{"compound": "SrPdFeGe2", "space_group": "F222", "method": "SevenNet-l3i5 (machine-learned potential)", "mean atomic volume [Å^3/atom]": 19.5}
{"compound": "scandium trialuminide (ScAl3)", "space_group": "R-3m", "method": "r2SCAN meta-GGA", "mean atomic volume [Å^3/atom]": 17.1}